First-principles data

TASK run on Hf on In's site near the interface of amorphous HfO2 on amorphous In2O3, 3.0 Å into the amorphous In2O3 from interface 1, at a site bonded to 6 O (remark: one site in one model; shallow levels aren't counted; includes a wider rearrangement of the stack) finished: lowest-formation-energy charge state with the Fermi level at the valence band edge of amorphous In₂O₃ = 3 e, thermodynamically stable charge state for EF at the a-In₂O₃ CBM = 1 e